First-principles data

At the HISS level, an O vacancy near the interface of amorphous Al2O3 on ZnO(11-20) (5.5 Å into the ZnO from interface 1, at a site bonded to 4 Zn) (remark: one site in one model; the same calculation in HSE06 missed its lab check) shows a transition level above valence band of ZnO (+2/0) of 2.23 eV.